Simulation summary

amorphous SiO2 with 4.1 OH per 100 Å² of surface, reaction [C2H3O2]* + Zr(NMe2)4 → NMe2* + [C2H3O2]Zr(NMe2)3 (Zr(NMe2)4 = tetrakis(dimethylamido)zirconium) at a full inhibitor layer of acetic acid (bound by AcOH + OH* → C2H3O2* + H2O; 3.4 per nm²), less one molecule per cell,, 1.45 nm² surface unit cell, gas-phase pressure of 10 Pa by transition-state theory on HSE06-D3(BJ)//r2SCAN+rVV10 (remark: not checked against measurements; an unconfirmed saddle; one patch of a glass that a learned potential made; the slab has a lower form; with estimated vibrations) → log10(k/s⁻¹) from the adsorbed state at 250 °C 9.3